Compound  Space group  measured  Functional  Wavenumber of the highest-lying longitudinal polar phonon [cm-1]
GeSiON2  No. 8  -  r2SCAN  1135
Na2NiO2  Cmc21  -  r2SCAN+U  678
Rh2O3  Pbcn  -  r2SCAN  667
TmCrO4  No. 98  -  r2SCAN+U and HSE06  952
Sr3ZnCoO6  No. 15  -  r2SCAN+U and PBEsol+U  609
LiLa4AuO8  No. 65  -  r2SCAN  624
Mg3Hg2Se5  No. 119  -  r2SCAN and r2SCAN+rVV10  329
Sr5Mo2N7  No. 2  -  r2SCAN  870
NaGe2N3  No. 36  -  r2SCAN  996
Ca2MnAs2  No. 36  -  r2SCAN and PBEsol+U  264
rock-salt CdS  No. 225  CdS (phase not stated): zone-centre LO phonon 304 cm⁻¹ (1.6 K, photoluminescence phonon replicas)  r2SCAN  268
Cs2LiNd(BO3)2  Pbcm  -  r2SCAN  1358